Computed values

Formula & Space group & Case & Theory & Result \\
\hline
rhombohedral Sn$_{3}$Se$_{4}$ & R$\bar{3}$m & - & r²SCAN+rVV10 & shear modulus μ 14 GPa; tensile modulus 37 GPa \\
Sr2Rh12Si7 & P-6 & compare: mixture & DFT-LDA & LDA-calculated energy gap 0.00 eV \\